Simulation summary

CuI (P6₃/mmc) | vdW-DF3-opt2 | theoretical minimum direct energy gap 1.46 eV [experiment: CuI (sphalerite, F-43m): band gap 3.06 eV (298 K)]
LuNiIrB (P3₂12) | DFT (PBE) | lowest plasma frequency ωp along any direction 1.63 eV | ħω_p (largest principal component) 2.34 eV | Fermi velocity (RMS average) 1.86 10⁵ m/s | electron mean free path–resistivity product λρ_0 28.3 10⁻¹⁶ Ω m² | product of bulk resistivity and mean free path along the most favourable axis 18.5 10⁻¹⁶ Ω m² | highest ρλ among the transport axes 38.7 10⁻¹⁶ Ω m²
LuAuO₂ (R-3m), gap: HSE06, wavelength: 589, thickness: 500 | r2SCAN+rVV10 with independent particles and HSE06's gap | ion-clamped dielectric constant within the independent-particle approximation (IPA) 5.44
RbTl₂Cr₃O₁₂ (C2/m) | r2SCAN+rVV10 | net spin moment 0.00 μB per atom
CsPH₂ (Amm2) | r2SCAN+rVV10 | ΔEf -0.40 eV per atom
InNb₂CS₂ (P-3m1) | r2SCAN+rVV10 | transport spin polarization (negative if minority spins dominate) 0.0 %
CaB₆N₆H₂ (P3) | hybrid DFT (HSE06) | theoretical minimum direct energy gap 3.29 eV
ZrBr₃ (P6₃/mcm) | r2SCAN+D4, for the best-conducting or the mean polarisation | photon energy at which the interband ε2 reaches 1 for the best-conducting or the mean polarization 0.35 eV